DFT results

r²SCAN+D3(BJ) run on TlGaSeTe [P6̄m2, no. 187], (0001)-plane biaxial strain: -1.5% finished: (0001) out-of-plane strain = 1.088 %
r2SCAN run on VPt4Si5 [P3m1], +0.8% biaxial strain in the (0001) plane finished: (0001) out-of-plane strain = -0.509 %